Relaxed structures from a DFT study of Si on Ga's site at the P core of the 90° Shockley partial in GaP (F-43m)

They can include metastable forms and reference structures, such as a clean host or a free molecule. Learned potentials proposed many of the starting structures, and made any amorphous part.

The defect in the dipole's cell (Ga287P288Si, charge +1), relaxed in r2SCAN:
576
Lattice="18.8726 -18.9398 0.0166 21.1277 18.9398 -0.0294 0 0 15.4207" pbc="T T T"
Ga 21.846 -15.381 0.012
P 15.075 -13.01 0.009
P 21.748 -13.016 0.008
Ga 17.309 -12.218 0.01
P 10.561 -9.856 0.02
P 17.281 -9.852 0.006
P 23.919 -9.843 0.003
Ga 19.511 -9.069 0.005
P 19.557 -6.704 0.001
P 26.156 -6.725 0.01
Ga 8.266 -5.875 0.016
Ga 21.785 -5.912 -0.001
Ga 28.355 -5.95 0.022
P 28.444 -3.593 0.026
P 34.831 -3.645 -0.007
P 8.176 -3.516 0.012
P 21.898 -3.547 -0.001
Ga 3.655 -2.755 0.012
Ga 17.497 -2.752 0.001
Ga 24.121 -2.75 0.001
P 17.835 -0.403 0.001
Ga 1.049 0.399 0.014
Ga 7.591 0.388 0.048
P 34.08 2.717 0.001
P 20.336 2.762 -0.003
P 13.813 2.889 -0.007
Ga 16.004 3.607 0.001
Ga 22.574 3.565 -0.006
Ga 36.309 3.568 -0.014
P 22.683 5.924 -0.002
P 29.433 5.862 0.031
P 16.074 5.951 0.008
Ga 18.279 6.722 -0.001
Ga 24.924 6.704 0.002
Ga 31.679 6.691 -0.001
P 18.295 9.075 0.004
P 24.957 9.07 -0.001
Ga 13.876 9.81 0.023
Ga 20.506 9.868 -0.005
Ga 27.193 9.866 0.01
P 20.462 12.229 -0.009
P 27.165 12.234 -0.006
Ga 16.038 12.946 -0.013
Ga 22.679 13.02 -0.012
P 22.565 15.381 -0.023
Ga 18.125 16.152 -0.022
P 3.295 -0.401 0.066
Ga 29.417 3.473 0.085
P 13.83 12.158 0.059
Ga 30.665 -2.886 0.232
Ga 13.389 0.589 0.232
P 31.262 -0.597 0.748
Ga 11.164 0.582 1.292
P 33.327 -0.597 1.641
P 11.774 -3.426 1.788
P 10.553 2.83 1.825
P 16.323 -16.168 1.933
Ga 18.542 -15.369 1.938
P 18.428 -13.011 1.935
P 25.039 -12.986 1.914
Ga 13.917 -12.248 1.939
Ga 20.646 -12.226 1.934
P 13.913 -9.862 1.932
P 20.613 -9.864 1.931
P 27.217 -9.866 1.918
Ga 16.159 -9.065 1.936
Ga 22.825 -9.072 1.933
Ga 29.433 -9.143 1.929
P 29.429 -6.807 1.924
P 16.203 -6.693 1.938
P 22.858 -6.713 1.93
P 9.453 -6.629 1.938
Ga 18.45 -5.911 1.932
Ga 25.068 -5.936 1.935
Ga 11.714 -5.812 1.873
P 25.168 -3.575 1.924
P 4.823 -3.53 1.948
P 18.574 -3.546 1.938
Ga 33.753 -2.918 1.933
Ga 27.376 -2.818 1.946
Ga 14.125 -2.694 1.904
Ga 20.818 -2.746 1.926
P 27.708 -0.463 1.868
P 21.146 -0.393 1.906
Ga 23.406 0.41 1.859
Ga 37.753 0.414 1.892
P 4.07 2.761 1.921
P 17.042 2.763 1.928
P 23.698 2.76 1.91
Ga 32.842 3.44 1.93
Ga 25.978 3.522 1.917
Ga 6.24 3.604 1.889
Ga 19.255 3.559 1.928
Ga 12.713 3.675 1.896
P 32.796 5.842 1.918
P 19.36 5.92 1.928
P 26.057 5.895 1.923
P 12.758 6.007 1.92
Ga 8.365 6.732 1.875
Ga 14.977 6.717 1.933
Ga 21.579 6.717 1.927
P 14.979 9.062 1.949
P 21.612 9.08 1.926
P 28.337 9.066 1.937
Ga 17.184 9.846 1.931
Ga 23.84 9.872 1.925
P 17.136 12.2 1.928
P 23.809 12.238 1.92
Ga 19.339 13.003 1.917
Ga 26.04 13.045 1.924
P 19.23 15.362 1.906
Ga 21.425 16.168 1.903
P 21.102 18.529 1.904
Ga 9.442 -9.024 1.951
Ga 31.624 -6.054 2.04
Ga 7.057 -2.685 1.979
P 14.638 -0.378 1.978
Ga 4.446 0.403 1.978
Ga 16.834 0.399 1.953
Ga 28.313 6.675 1.963
P 6.732 -0.33 2.099
P 30.492 2.657 2.065
P 31.589 -3.717 2.175
Ga 29.86 0.372 2.376
P 11.317 -0.348 3.52
Ga 26.6 0.389 3.747
Ga 34.303 0.393 3.716
Ga 26.111 -9.119 3.848
P 12.82 -6.629 3.833
Ga 24.114 -2.762 3.846
Ga 10.757 -2.642 3.768
P 24.395 -0.407 3.82
P 36.594 -0.413 3.759
Ga 1.07 0.402 3.839
P 34.052 2.741 3.836
P 13.74 2.773 3.814
P 7.281 2.886 3.837
Ga 15.949 3.547 3.849
Ga 22.589 3.56 3.843
Ga 36.303 3.556 3.824
Ga 9.478 3.651 3.768
P 22.697 5.925 3.848
P 9.466 5.993 3.795
Ga 11.668 6.744 3.85
Ga 24.938 6.712 3.849
P 24.978 9.087 3.848
P 20.447 12.217 3.847
P 27.22 12.29 3.846
Ga 22.665 13.01 3.843
P 22.549 15.369 3.832
Ga 18.124 16.172 3.825
P 19.648 -16.176 3.864
Ga 21.855 -15.381 3.867
P 15.07 -13.021 3.861
P 21.744 -13.023 3.861
Ga 17.305 -12.227 3.861
Ga 23.947 -12.235 3.855
P 10.562 -9.863 3.872
P 17.28 -9.862 3.86
P 23.906 -9.88 3.856
Ga 19.509 -9.076 3.859
Ga 12.797 -9.021 3.853
P 26.118 -6.777 3.855
P 19.551 -6.712 3.857
Ga 28.333 -6.089 3.863
Ga 15.088 -5.869 3.866
Ga 21.771 -5.915 3.855
Ga 8.339 -5.77 3.872
P 28.333 -3.77 3.852
P 21.894 -3.554 3.851
P 34.839 -3.619 3.877
P 15.183 -3.5 3.874
P 8.358 -3.357 3.874
Ga 3.632 -2.766 3.864
Ga 17.473 -2.737 3.864
P 3.296 -0.407 3.861
P 17.831 -0.389 3.913
Ga 13.526 0.392 3.886
Ga 20.083 0.405 3.866
P 27.077 2.715 3.871
P 20.35 2.762 3.85
P 16.041 5.91 3.86
P 29.429 5.86 3.918
Ga 18.254 6.696 3.854
Ga 31.682 6.682 3.855
P 11.661 9.083 3.857
P 18.279 9.055 3.856
Ga 13.882 9.803 3.886
Ga 20.491 9.856 3.852
Ga 27.219 9.902 3.857
P 13.862 12.14 3.926
Ga 16.044 12.963 3.866
Ga 29.402 3.474 3.983
Ga 30.447 -2.917 4.102
Ga 7.726 0.577 4.098
P 29.88 -0.612 4.644
Ga 9.946 0.574 5.162
P 27.805 -0.605 5.512
P 33.422 -0.462 5.689
Ga 37.729 0.403 5.699
P 10.521 2.822 5.679
Ga 8.369 6.724 5.737
P 21.115 18.54 5.732
P 16.302 -16.176 5.784
Ga 18.53 -15.38 5.789
P 18.42 -13.018 5.791
P 25.038 -12.985 5.795
Ga 13.951 -12.209 5.789
Ga 20.64 -12.233 5.79
P 20.606 -9.87 5.788
P 27.219 -9.867 5.774
P 13.93 -9.837 5.778
Ga 16.172 -9.056 5.786
Ga 22.817 -9.081 5.78
Ga 29.429 -9.122 5.803
Ga 9.442 -9.028 5.8
P 29.428 -6.782 5.824
P 16.215 -6.692 5.782
P 22.847 -6.723 5.784
P 9.452 -6.633 5.797
Ga 25.056 -5.96 5.775
Ga 18.459 -5.911 5.787
Ga 11.71 -5.815 5.779
P 4.8 -3.556 5.784
P 18.584 -3.551 5.781
P 25.134 -3.608 5.781
P 11.762 -3.424 5.777
Ga 27.338 -2.909 5.754
Ga 20.826 -2.75 5.78
Ga 33.735 -2.826 5.787
Ga 7.019 -2.699 5.782
Ga 14.083 -2.674 5.822
P 21.157 -0.399 5.787
Ga 4.29 0.395 5.82
Ga 16.681 0.406 5.832
Ga 23.384 0.42 5.766
P 4.064 2.764 5.782
P 17.023 2.759 5.781
P 23.682 2.769 5.779
Ga 19.249 3.548 5.774
Ga 25.947 3.548 5.776
Ga 32.923 3.548 5.803
Ga 6.243 3.605 5.787
Ga 12.72 3.58 5.75
P 12.747 5.942 5.768
P 19.356 5.913 5.779
P 26.047 5.913 5.786
P 32.845 5.914 5.78
Ga 14.959 6.695 5.79
Ga 21.578 6.707 5.775
Ga 28.298 6.701 5.82
P 14.973 9.046 5.812
P 21.61 9.071 5.776
P 28.332 9.081 5.793
Ga 17.182 9.83 5.785
Ga 23.837 9.86 5.775
P 17.141 12.183 5.787
P 23.801 12.224 5.768
Ga 19.338 13.007 5.774
Ga 26.029 13.026 5.767
P 19.229 15.371 5.757
Ga 21.427 16.176 5.759
Ga 31.633 -6.041 5.866
P 31.607 -3.701 5.947
P 6.479 -0.385 5.856
P 14.387 -0.321 5.941
P 30.688 2.706 5.925
Ga 31.288 0.416 6.225
P 9.794 -0.374 7.371
Ga 10.402 -2.667 7.615
P 24.546 -0.406 7.633
Ga 26.851 0.38 7.586
Ga 34.538 0.378 7.569
Ga 9.494 3.621 7.623
P 19.64 -16.176 7.719
Ga 21.846 -15.381 7.721
P 15.075 -13.009 7.72
P 21.748 -13.016 7.717
Ga 17.309 -12.218 7.721
Ga 23.944 -12.196 7.709
P 10.561 -9.856 7.731
P 17.281 -9.852 7.719
P 23.919 -9.843 7.709
Ga 19.512 -9.068 7.717
Ga 26.131 -9.083 7.695
Ga 12.805 -9.046 7.709
P 12.845 -6.669 7.688
P 19.558 -6.703 7.721
P 26.156 -6.724 7.706
Ga 8.266 -5.876 7.725
Ga 15.104 -5.896 7.711
Ga 21.786 -5.912 7.718
Ga 28.354 -5.949 7.731
P 28.445 -3.592 7.719
P 34.829 -3.644 7.703
P 8.176 -3.516 7.722
P 15.229 -3.536 7.706
P 21.899 -3.547 7.713
Ga 3.655 -2.755 7.723
Ga 17.497 -2.752 7.71
Ga 24.122 -2.748 7.698
P 17.835 -0.403 7.71
P 36.739 -0.42 7.658
Ga 1.049 0.399 7.724
Ga 20.063 0.408 7.694
P 27.114 2.726 7.68
P 34.082 2.718 7.712
P 7.333 2.774 7.693
P 20.336 2.762 7.706
P 13.813 2.889 7.701
Ga 16.004 3.607 7.71
Ga 22.575 3.565 7.703
Ga 36.31 3.569 7.697
P 22.683 5.924 7.708
P 29.433 5.864 7.744
P 9.462 5.966 7.659
P 16.074 5.951 7.715
Ga 11.667 6.718 7.696
Ga 18.279 6.722 7.708
Ga 24.924 6.704 7.713
Ga 31.679 6.692 7.71
P 11.659 9.069 7.712
P 18.296 9.075 7.712
P 24.957 9.07 7.709
Ga 13.875 9.812 7.742
Ga 20.506 9.868 7.704
Ga 27.193 9.866 7.72
P 20.462 12.229 7.7
P 27.165 12.234 7.703
Ga 16.037 12.948 7.712
Ga 22.679 13.02 7.697
P 22.565 15.381 7.687
Ga 18.124 16.152 7.689
P 3.295 -0.401 7.777
Ga 7.591 0.388 7.758
Ga 29.416 3.476 7.798
P 13.828 12.161 7.791
Ga 30.665 -2.884 7.926
Ga 13.389 0.588 7.941
P 31.265 -0.597 8.454
Ga 11.164 0.581 9.002
P 33.328 -0.594 9.351
P 11.774 -3.426 9.498
P 10.554 2.828 9.534
P 16.325 -16.167 9.644
Ga 18.545 -15.367 9.648
P 18.431 -13.009 9.646
P 25.04 -12.984 9.623
Ga 13.917 -12.248 9.649
Ga 20.65 -12.223 9.644
P 13.913 -9.863 9.643
P 20.619 -9.861 9.643
P 27.214 -9.869 9.62
Ga 16.158 -9.065 9.647
Ga 22.831 -9.07 9.639
P 9.452 -6.629 9.648
Ga 18.447 -5.91 9.646
Ga 25.088 -5.923 9.621
Ga 11.713 -5.812 9.583
P 25.163 -3.569 9.634
P 18.573 -3.545 9.649
Ga 33.758 -2.913 9.643
Ga 27.372 -2.837 9.629
Ga 14.124 -2.695 9.613
Ga 20.816 -2.743 9.635
P 27.711 -0.48 9.585
P 21.144 -0.391 9.617
Ga 23.404 0.411 9.566
Ga 37.755 0.415 9.602
P 4.071 2.762 9.631
P 17.043 2.762 9.637
P 23.697 2.761 9.621
Ga 32.842 3.438 9.641
Ga 25.977 3.522 9.629
Ga 6.241 3.605 9.599
Ga 19.255 3.558 9.637
Ga 12.716 3.667 9.607
P 32.795 5.84 9.629
P 19.361 5.919 9.637
P 26.056 5.895 9.635
P 12.765 5.997 9.634
Ga 8.367 6.724 9.583
Ga 14.981 6.712 9.644
Ga 21.58 6.717 9.636
P 21.613 9.08 9.634
P 28.337 9.066 9.648
Ga 17.191 9.843 9.642
Ga 23.841 9.873 9.635
P 17.147 12.198 9.641
P 23.81 12.239 9.628
Ga 19.347 13.003 9.629
Ga 26.041 13.045 9.633
P 19.232 15.362 9.616
Ga 21.427 16.17 9.613
P 21.104 18.531 9.615
Ga 29.426 -9.155 9.662
Ga 9.442 -9.024 9.662
P 29.394 -6.781 9.712
P 16.201 -6.692 9.651
P 22.879 -6.711 9.651
P 4.824 -3.53 9.658
Ga 7.058 -2.685 9.689
P 14.638 -0.38 9.687
Ga 4.447 0.405 9.688
Ga 16.834 0.398 9.662
Ga 28.311 6.676 9.674
P 14.987 9.057 9.659
Ga 31.631 -6.042 9.771
P 6.732 -0.33 9.809
P 30.491 2.651 9.777
P 31.588 -3.71 9.878
Ga 29.863 0.363 10.081
P 11.317 -0.349 11.231
Ga 34.305 0.393 11.426
P 12.817 -6.63 11.544
Ga 10.757 -2.642 11.478
P 24.39 -0.405 11.531
P 36.596 -0.412 11.469
Ga 1.073 0.406 11.55
Ga 26.597 0.381 11.454
P 34.053 2.74 11.547
P 13.743 2.766 11.524
P 7.281 2.886 11.547
Ga 9.479 3.647 11.479
Ga 36.304 3.557 11.535
P 9.467 5.991 11.505
P 22.551 15.37 11.543
Ga 18.127 16.173 11.535
P 19.652 -16.171 11.574
Ga 21.86 -15.374 11.578
P 15.071 -13.02 11.572
P 21.753 -13.013 11.572
Ga 17.306 -12.226 11.571
Ga 23.958 -12.224 11.565
P 10.561 -9.865 11.583
P 17.282 -9.861 11.57
P 23.923 -9.859 11.567
Ga 19.511 -9.074 11.569
Ga 26.141 -9.129 11.559
Ga 12.796 -9.022 11.564
P 26.192 -6.75 11.566
P 19.555 -6.71 11.568
Si 28.336 -6.065 11.577
Ga 15.084 -5.869 11.576
Ga 21.775 -5.911 11.566
Ga 8.339 -5.77 11.582
P 28.333 -3.821 11.569
P 21.892 -3.552 11.561
P 34.841 -3.619 11.586
P 15.181 -3.499 11.584
P 8.358 -3.357 11.584
Ga 3.634 -2.765 11.574
Ga 24.109 -2.757 11.557
Ga 17.47 -2.735 11.574
P 3.297 -0.406 11.572
P 17.829 -0.388 11.623
Ga 13.527 0.386 11.597
Ga 20.081 0.407 11.575
P 27.075 2.708 11.581
P 20.348 2.763 11.561
Ga 15.951 3.543 11.559
Ga 22.588 3.561 11.553
P 16.046 5.905 11.57
P 22.696 5.926 11.558
P 29.427 5.857 11.628
Ga 11.673 6.728 11.56
Ga 18.258 6.693 11.564
Ga 24.937 6.714 11.56
Ga 31.68 6.68 11.565
P 11.673 9.071 11.567
P 18.285 9.052 11.566
P 24.977 9.088 11.558
Ga 13.895 9.794 11.596
Ga 20.496 9.855 11.562
Ga 27.219 9.902 11.568
P 13.876 12.134 11.636
P 20.455 12.217 11.557
P 27.22 12.29 11.556
Ga 16.059 12.964 11.575
Ga 22.67 13.011 11.553
Ga 29.4 3.47 11.693
Ga 30.467 -2.935 11.814
Ga 7.726 0.577 11.808
P 29.876 -0.638 12.345
Ga 9.946 0.573 12.873
P 27.801 -0.63 13.211
P 33.422 -0.465 13.398
Ga 37.73 0.404 13.41
P 10.522 2.821 13.39
Ga 8.371 6.715 13.45
P 21.116 18.541 13.442
P 16.303 -16.175 13.494
Ga 18.531 -15.378 13.5
P 18.423 -13.017 13.501
P 25.038 -12.983 13.506
Ga 13.949 -12.212 13.499
Ga 20.643 -12.231 13.5
P 20.611 -9.868 13.498
P 27.217 -9.872 13.494
P 13.928 -9.839 13.488
Ga 16.171 -9.057 13.496
Ga 22.823 -9.08 13.494
Ga 29.423 -9.137 13.492
Ga 9.442 -9.028 13.51
P 29.395 -6.761 13.461
P 16.212 -6.692 13.49
P 22.867 -6.722 13.484
P 9.451 -6.634 13.508
Ga 18.455 -5.91 13.494
Ga 25.076 -5.949 13.51
Ga 11.709 -5.815 13.49
P 4.8 -3.556 13.494
P 18.582 -3.55 13.49
P 25.129 -3.604 13.492
P 11.761 -3.425 13.488
Ga 27.335 -2.929 13.495
Ga 33.742 -2.826 13.499
Ga 7.02 -2.699 13.493
Ga 14.083 -2.674 13.533
Ga 20.824 -2.748 13.492
P 21.154 -0.397 13.497
Ga 4.291 0.396 13.53
Ga 16.681 0.405 13.544
Ga 23.38 0.422 13.477
P 4.064 2.766 13.493
P 17.023 2.759 13.493
P 23.68 2.77 13.489
Ga 19.249 3.548 13.486
Ga 25.944 3.55 13.483
Ga 32.92 3.541 13.512
Ga 6.244 3.605 13.497
Ga 12.723 3.571 13.46
P 12.753 5.931 13.475
P 19.357 5.912 13.491
P 26.045 5.914 13.494
P 32.843 5.908 13.49
Ga 14.964 6.688 13.499
Ga 21.579 6.707 13.486
Ga 28.298 6.7 13.53
P 14.981 9.04 13.521
P 21.611 9.071 13.488
P 28.331 9.081 13.503
Ga 17.189 9.827 13.494
Ga 23.838 9.861 13.486
P 17.153 12.181 13.493
P 23.802 12.225 13.48
Ga 19.347 13.008 13.483
Ga 26.03 13.026 13.478
P 19.232 15.371 13.467
Ga 21.429 16.177 13.468
Ga 31.642 -6.033 13.556
P 6.479 -0.384 13.566
P 30.683 2.692 13.631
P 31.61 -3.701 13.667
P 14.387 -0.322 13.653
Ga 31.285 0.399 13.935
P 9.794 -0.374 15.082
Ga 10.402 -2.667 15.326
P 24.543 -0.407 15.342
Ga 26.844 0.382 15.296
Ga 34.536 0.377 15.281
Ga 9.494 3.621 15.334
P 19.64 -16.176 15.43
Ga 23.944 -12.196 15.423
Ga 26.132 -9.084 15.421
Ga 12.804 -9.047 15.42
P 12.845 -6.67 15.398
Ga 15.104 -5.896 15.421
P 15.229 -3.536 15.417
P 36.738 -0.42 15.368
Ga 20.063 0.408 15.406
P 27.113 2.727 15.382
P 7.333 2.774 15.404
P 9.462 5.966 15.372
Ga 11.668 6.717 15.392
P 11.66 9.068 15.401
